Simulation summary

ScYSr$_{3}$O$_{6}$ in R$\bar{3}$c, No. 167 / r²SCAN / magnetic moment per atom 0.00 μB/atom